Computed values

Within DFT (r2SCAN), CeRuSi2 in P21/m, No. 11 is found to have a volume per atom of 18 Å³/atom.
Y3Ga2Al7 in Cmmm was studied in DFT (r2SCAN), where its partial DOS of Y 4d states at E_F per eV and Y atom equals 0.55, its partial DOS of Ga 4s states at E_F per eV and Ga atom equals 0.023, its partial DOS of Ga 4p states at E_F per eV and Ga atom equals 0.13 and its partial DOS of Al 3p states at E_F per eV and Al atom equals 0.18.
NiPd4Cu5 in P4/mmm, No. 123 was studied in DFT (r2SCAN), where its Im ε_inter at ħω = 3 eV equals 10 and its Im ε_inter at ħω = 5 eV equals 5.7.
Cu2TiS3 in Cc, No. 9 was studied in hybrid DFT (HSE06), where its calculated smallest valence-to-conduction band separation at the same k-point equals 1.54 eV and its calculated band gap with SOC equals 1.35 eV.
Within DFT (r2SCAN), LuOF in P21/c is found to have a calculated VBM–CBM gap of 5.2 eV.
Within r2SCAN+rVV10, CsLi2I3 in Cmcm, No. 63 is found to have an occupation n_5p per Cs atom of 6.0, a VBM-referenced center of mass of the occupied Cs 5p partial DOS of -7.26 eV, an occupation n_5p per I atom of 5.7 and a VBM-referenced center of mass of the occupied I 5p partial DOS of -1.04 eV.
Sc2ZrCo9 in R-3m was studied in DFT (r2SCAN), where its ρλ along the worst axis equals 15.0 ×10⁻¹⁶ Ω m² and its charge-current spin polarization P_j equals 57 %.
Pt8Te in I4/mmm, No. 139 was studied in DFT (r2SCAN), where its calculated VBM–CBM gap equals 0.0 eV.
NiNbON in P4/nmm, No. 129 was studied in DFT (r2SCAN), where its density ρ equals 8.03 g/cm3.
Gd6IrCl10 in P-1, No. 2 was studied in r2SCAN+rVV10 shifted to the HSE06 gap, where its n(0) equals 2.59, its high-frequency dielectric constant equals 6.72, its RI at 589 nm equals 2.29, its zero-frequency electronic birefringence Δn(0) equals 0.365, its birefringence Δn at 589 nm equals 0.313 and its E_onset (direct absorption, α = 1/μm) equals 0.68 eV.
C4H16Fe3N4Se4 in C2/c, No. 15 was studied in r2SCAN+rVV10, where its energy above the ground-state hull equals 52 meV/atom, its E_coh equals 3.92 eV per atom and its density ρ equals 3.03 g/cm3.
Within r2SCAN+rVV10, C16H10N2OS in P-1, No. 2 is found to have a band gap pressure coefficient of -65.0 meV/GPa, a calculated derivative of the band gap with respect to ln V of 0.78 eV, a calculated derivative of the smallest direct gap with respect to ln V of 0.91 eV and a bulk modulus B of 12.0 GPa.